DFT results

compound	space group	case	theory	result
(100)-oriented SiTaTi surface	P4/nmm	thickness t = 10.7 Å	r2SCAN	mean nearest-neighbour distance 2.593 Å; film thickness (nucleus to nucleus) 9.438 Å; shortest interatomic distance 2.537 Å
LaRuSbO6	P312	Fe substituting for Ru, 1 in 6	r2SCAN+rVV10	substitution energy -1.63 eV